Simulation summary

* MgZnO2 [No. 160]: DFT (PBE) lattice constant a 3.270 Å, lattice constant c 15.91 Å
* Sc3In2N5 [C2/m], neutral O interstitial, 30-atom cell, from the pure elements: DFT (PBE) defect formation energy 0.80 eV